First-principles data

As measured, Ag (Fm-3m) at ambient pressure has a plasma energy of 9.2 eV (Drude plasma energy). PBE+D3(BJ) predicts that Ag [#225] (under 1.5 GPa) has a density of states within about 0.2 eV of the Fermi level of 0.262 states/eV per atom, a mean Fermi velocity of 14.26 10⁵ m/s, a Drude plasma energy (mean over directions) of 9.257 eV and a resistivity times mean free path, ρλ (mean over directions) of 8.315 10⁻¹⁶ Ω m².
PBE predicts that Hf1 O3 Pd1 [#148] (+2% uniaxial deformation along [0001]) has a lattice constant a of 5.460 Å, a lattice constant c of 15.08 Å, a density of 8.521 g/cm³, a mean distance to the nearest neighbour of 2.086 Å, a shortest distance from Hf to its first shell of neighbours of 2.038 Å and a longest distance from Hf to its first shell of neighbours of 2.192 Å.
PBE gives pyrochlore Lu2Ti2O7 [Fd-3m] a volume of 12 Å³ per atom.
Measurements on AgCl (Fm-3m) find a band gap of 3.2 eV (rock-salt, 300 K, indirect). GW (G₀W₀@PBE) predicts that rock-salt AgCl [#225] has a calculated band gap of 2.3 eV.
PBE predicts that Ta2Nb2CN3 [P-6m2] has a volume of 11 Å³ per atom.
GW (G₀W₀@PBE) predicts that F6 Na1 P1 [#225] has a calculated band gap of 12.4 eV.
In experiments on Fe1 Pt1 (chemically ordered), the ordered moment is 2.8 μB (for Fe, neutron diffraction). PBEsol predicts that Fe1 Pt1 [#221] (remark: not the ground state) has a mean Fermi velocity of 3.081 10⁵ m/s, a spin polarisation near the Fermi level of -82.32 % and a largest spin moment on one atom of 2.961 μB.
In the lab, HfO2 (monoclinic, P21/c) shows a highest zone-centre phonon of 774 cm⁻¹ (highest Raman-active mode, Raman spectroscopy). PBEsol predicts that HfO2 [P42/nmc] (remark: without LO-TO splitting) has a top optical phonon of 668 cm⁻¹.